Simulation summary

[rev-vdW-DF2] Ru(0001) with no preadsorbed species, band of the in-plane vibration of H bonded to three Ru (2 modes per cell) at the reacting site before the step Cl* + H* → HCl (earlier: HCl dissociates at a bond to H), 1.0 nm² supercell (remark: not checked against measurements): IR intensity per cell from the dynamic dipole normal to the surface = 0.1 km/mol